Compound & Space group & Case & Method & Result & experiment \\
\hline
TiCuSi$_2$ & No. 129 & - & r2SCAN & D$_{calc}$ 5.12 g/cm3; energy of cohesion 4.91 eV/atom; DOS at E$_F$ 0.474 per eV per atom & - \\
BaLaNbO5 & P21/c & - & r2SCAN & D$_{calc}$ 5.97 g/cm3; energy relative to competing phases 39 meV/atom; energy of cohesion 6.66 eV/atom & - \\
Ba$_2$NiGe$_2$P$_5$ & No. 12 & - & r2SCAN & D$_{calc}$ 4.57 g/cm3; energy of cohesion 3.92 eV/atom; DOS at E$_F$ 0.254 per eV per atom & - \\
AuScGeO$_5$ & No. 8 & - & r2SCAN & D$_{calc}$ 6.23 g/cm3; energy relative to competing phases 89 meV/atom; energy of cohesion 5.05 eV/atom & - \\
BaLaTaVO$_6$ & No. 1 & - & r2SCAN & D$_{calc}$ 7.61 g/cm3; energy relative to competing phases 27 meV/atom; energy of cohesion 6.80 eV/atom & - \\
Sm$_5$Co$_7$BH$_9$ & No. 129 & - & revTPSS & D$_{calc}$ 7.48 g/cm3; DOS at E$_F$ 0.48 per eV per atom & - \\
Sr$_2$ZnSeO$_6$ & No. 166 & - & r2SCAN & D$_{calc}$ 5.69 g/cm3; energy relative to competing phases 78 meV/atom; energy of cohesion 4.43 eV/atom & - \\
MnTaNb2S6 & P-3m1 & - & r2SCAN+rVV10 & D$_{calc}$ 5.33 g/cm3; energy relative to competing phases 175 meV/atom; energy of cohesion 5.53 eV/atom; DOS at E$_F$ 0.20 per eV per atom & - \\
WC-type VN & - & - & r2SCAN & D$_{calc}$ 6.35 g/cm3; energy relative to competing phases -187 meV/atom; energy of cohesion 6.07 eV/atom; DOS at E$_F$ 0.10 per eV per atom & VN (cubic, Fm-3m): cohesive energy 6.24 eV per atom (atomization enthalpy at 298 K, thermochemical cycle); VN (face-centred cubic, Fm-3m): density 6.1 g/cm³ \\
Rh$_2$Si$_2$Se & No. 4 & - & r2SCAN+rVV10 & D$_{calc}$ 7.22 g/cm3; energy relative to competing phases 61 meV/atom; energy of cohesion 5.48 eV/atom; DOS at E$_F$ 0.20 per eV per atom & - \\
Mn$_4$Ni$_3$As$_4$ & No. 215 & - & r2SCAN & D$_{calc}$ 6.84 g/cm3; energy relative to competing phases -11 meV/atom; energy of cohesion 3.92 eV/atom; DOS at E$_F$ 0.32 per eV per atom & - \\
Zn3O2S & Cc & - & r2SCAN+rVV10 & D$_{calc}$ 5.21 g/cm3; energy relative to competing phases 66 meV/atom; energy of cohesion 3.67 eV/atom & - \\
Th$_2$TiWN$_6$ & No. 146 & - & r2SCAN & D$_{calc}$ 10.23 g/cm3; energy relative to competing phases 16 meV/atom; energy of cohesion 6.87 eV/atom & - \\
CaCuO$_2$ & No. 141 & - & r2SCAN+U & D$_{calc}$ 4.97 g/cm3; energy relative to competing phases 88 meV/atom & - \\
B2 TiBe & - & - & r2SCAN & D$_{calc}$ 3.76 g/cm3; energy of cohesion 4.40 eV/atom; DOS at E$_F$ 0.239 per eV per atom & - \\
CoFe$_3$V$_2$O$_{10}$ & No. 1 & - & r2SCAN+U & D$_{calc}$ 4.49 g/cm3; energy relative to competing phases 74 meV/atom & - \\
WNi$_3$ & No. 8 & - & r2SCAN & D$_{calc}$ 12.84 g/cm3; energy of cohesion 5.53 eV/atom; DOS at E$_F$ 0.746 per eV per atom & - \\
Y$_4$O$_5$ & No. 5 & - & r2SCAN & D$_{calc}$ 4.80 g/cm3; energy of cohesion 6.94 eV/atom & - \\
Mn$_2$CoGe$_2$ & No. 187 & - & r2SCAN & D$_{calc}$ 7.12 g/cm3; energy relative to competing phases 40 meV/atom; energy of cohesion 3.95 eV/atom; DOS at E$_F$ 0.41 per eV per atom & - \\
Ac$_2$W$_2$O$_7$ & No. 88 & - & r2SCAN+U & D$_{calc}$ 9.73 g/cm3; energy relative to competing phases 139 meV/atom & - \\
SrY$_3$Pd$_4$Bi$_5$ & No. 115 & spin polarisation off & r2SCAN & D$_{calc}$ 8.60 g/cm3; energy of cohesion 4.08 eV/atom; DOS at E$_F$ 0.279 per eV per atom & - \\
Ga$_2$Sn$_2$O$_5$ & No. 66 & - & r2SCAN+rVV10 & D$_{calc}$ 5.53 g/cm3; energy relative to competing phases 107 meV/atom; energy of cohesion 4.76 eV/atom & - \\
Ni3RuSb3 & C2/m & no spin & r2SCAN+rVV10 & D$_{calc}$ 9.45 g/cm3; energy of cohesion 4.41 eV/atom; DOS at E$_F$ 0.526 per eV per atom & - \\
Mn$_3$FeIr$_2$ & No. 1 & - & r2SCAN & D$_{calc}$ 12.24 g/cm3; energy relative to competing phases 78 meV/atom; energy of cohesion 5.05 eV/atom; DOS at E$_F$ 0.60 per eV per atom & - \\